DFT results

With DFT (LDA), we obtain for Al3Ir3Ti2HfMg3 (#44) (remark: doubtful: it includes the strain energy of another functional's geometry) a ΔE_mix vs. F-43m MgTiIrAl and F-43m MgHfIrAl of 2.033 meV/atom.